DFT results

Task: estimate the PBEsol+D3(BJ) result for a 2D form of monoclinic Sn2SSe3 [Pm, no. 6] (1 layer) (remark: doubtful).
Answer: ionization energy 6.1 eV

Q: What does HSE06 give for the V_S× defect in a sheet of MoS2 (36-atom cell)?
A: The ionization energy is 6.3 eV.

Task: estimate the PBE+D3(BJ) result for a 2D form of BiSbTe3.
Answer: ionization energy 5.1 eV

Q: What does r2SCAN give for the (110) surface of cubic RbBr [Pm-3m, no. 221] (22.4 Å film)?
A: The ionization energy is 5.5 eV.

Q: What does PBE give for a 2D form of SnGeSb4Te2Se6?
A: The ionization energy is 5.2 eV.

Task: estimate the vdW-DF-cx result for the (100) surface of t-ZrO2 (5.4 Å film).
Answer: ionization energy 4.8 eV

Task: estimate the PBE result for the (11-20) surface of rhombohedral GaBP2 [R3m, no. 160] (3.5 Å film).
Answer: ionization energy 5.5 eV

Task: estimate the PBEsol result for the (100) surface of RbO [Immm] (6.2 Å film).
Answer: ionization energy 2.0 eV

Q: What does PBEsol give for the (100) surface of t-HfO2 (8.9 Å film)?
A: The ionization energy is 5.1 eV.

Q: What does HSE06@PBE give for the (110) surface of tetragonal GaAgS2 (4.0 Å film)?
A: The ionization energy is 7.1 eV.

Task: estimate the PBEsol result for the (11-20) surface of rhombohedral CdPbTe2 [R-3m, no. 166] (6.6 Å film).
Answer: ionization energy 4.6 eV

Q: What does LDA give for the (010) surface of monoclinic GaAlIn3N2As3 [Cm, no. 8] (3.9 Å film)?
A: The ionization energy is 5.5 eV.

Task: estimate the PBE result for the (100) surface of SiSn [Pmma] (16.6 Å film, hydrogen-capped).
Answer: ionization energy 4.4 eV

Q: What does r2SCAN give for a 2D form of MgSbSe3?
A: The ionization energy is 6.3 eV.

Q: What does PBEsol give for the (11-20) surface of BeCdHgSe3 [P3m1] (4.1 Å film)?
A: The ionization energy is 5.9 eV.

Q: What does LDA give for the (11-20) surface of rhombohedral Ga2PAs [R3m, no. 160] (7.8 Å film)?
A: The ionization energy is 5.3 eV.

Q: What does PBE give for a 2D form of Bi2SeTe2?
A: The ionization energy is 4.7 eV.

Task: estimate the LDA result for the (11-20) surface of rhombohedral CuAuLi4Sb2 [R3m, no. 160] (4.5 Å film).
Answer: ionization energy 3.1 eV

Q: What does HSE06+D3(BJ) give for the V_Ga× defect (next to 1 Ga and 3 Se) in a sheet of Ga2SeS (36-atom cell) (remark: doubtful)?
A: The ionization energy is 6.2 eV.

Q: What does r²SCAN+rVV10 give for the (010) surface of SnSi5 [Imm2] (11.9 Å film, hydrogen-capped)?
A: The ionization energy is 4.4 eV.

Task: estimate the PBEsol result for the (100) surface of theta-Al2O3 [C2/m, no. 12] (11.6 Å film).
Answer: ionization energy 7.0 eV

Q: What does HSE06@PBE give for the (0001) surface of β-Si3N4 [P63/m] (7.3 Å film)?
A: The ionization energy is 6.7 eV.

Q: What does PBE give for the (010) surface of brookite TiO2 [Pbca] (9.3 Å film)?
A: The ionization energy is 7.9 eV.
When TiO2 (phase not stated) is measured, the ionisation energy is 7.3 eV.

Q: What does revPBE give for the (11-20) surface of rhombohedral AgAuI2 [R3m, no. 160] (6.8 Å film) (remark: doubtful: the cells may differ in a second way, such as a distortion that only some of them made, so their differences needn't come from the stated change)?
A: The ionization energy is 5.5 eV.

Q: What does PBE give for the (10-10) surface of wurtzite MgTe [P63mc, no. 186] (7.9 Å film)?
A: The ionization energy is 5.9 eV.

Task: estimate the LDA result for the (100) surface of tetragonal Zn5Se4Te [I-4m2, no. 119] (8.3 Å film).
Answer: ionization energy 5.6 eV

Q: What does PBE0@PBE give for the (001) surface of rock-salt AgCl [Fm-3m, no. 225] (16.3 Å film)?
A: The ionization energy is 6.9 eV.
In experiments on AgCl (Fm-3m), the ionisation energy is 6 eV (photoemission threshold).

Q: What does LDA give for the (10-10) surface of trigonal TlKCl2 [P-3m1, no. 164] (3.7 Å film)?
A: The ionization energy is 6.0 eV.

Task: estimate the PBE result for the (010) surface of monoclinic GaInAs2 [Cm, no. 8] (4.1 Å film).
Answer: ionization energy 5.1 eV

Task: estimate the PBEsol result for the (11-20) surface of trigonal Hg2SSe [P3m1, no. 156] (6.4 Å film).
Answer: ionization energy 5.6 eV

Q: What does PBE give for a 2D form of Sb2Te3?
A: The ionization energy is 5.0 eV.

Q: What does PBE give for the (110) surface of KAg3Se2 [C2/m] (12.7 Å film)?
A: The ionization energy is 4.8 eV.